Mg2Ir3Zn6 (C2/m), neutral Ir vacancy (next to 1 Ir, 3 Mg and 8 Zn), 33-atom cell, from the pure elements by r2SCAN+SOC (remark: doubtful: it includes the strain energy of another functional's geometry) -> E_form 1.17 eV
Ba2SrAg2 (P4/mbm), neutral antisite Ba on the Sr sublattice (BaSr), vs. pure elements, 30 atoms/cell by r2SCAN -> E_form 0.06 eV